Simulation summary

| compound | space group | case | method | remark | result | experimental value |
|---|---|---|---|---|---|---|
| ZrNb2Mo2(001) | Cmcm | 4.7 Å film | HSE06 | - | density of states within about 0.2 eV of the Fermi energy 0.866 states/eV per atom | - |
| ordered Ga0.8Al0.2As | Imm2 | - | HSE06@PBE | - | theoretical minimum direct band gap 1.484 eV | Ga0.8Al0.2As (alloy, F-43m): band gap 1.76 eV (film, low temperature, -400 mV bias, photocurrent onset) |
| Ba2HfTe4 | P2_1/m | substitutional scandium impurity at the hafnium site, 1 in 4 | LDA | doubtful: it includes the strain energy of another functional's geometry | substitution energy E_sub -0.37 eV | - |
| CaPb3Mo2O10 | Pmm2 | - | r2SCAN+rVV10 | - | average volume per atom 17.6 A^3/atom | - |
| ZrAu2(110) | I4/mmm | 12.5 Å film | r2SCAN | - | density of states within about 0.2 eV of the Fermi energy 0.460 states/eV per atom | - |
| Zr7TaC4N4 | Pm | neutral nitrogen vacancy (site 3 of 4), 32-atom cell, from the pure elements | r2SCAN | - | E_form 2.57 eV | - |
| monoclinic NaSbS2 | C2/c | (001) surface, 11.3 Å film | r2SCAN | - | CBM depth below vacuum 3.87 eV | - |
| Zr2Ti2Fe2As3 | Amm2 | - | r2SCAN | - | formation energy from the elements -0.71 eV atom⁻¹ | - |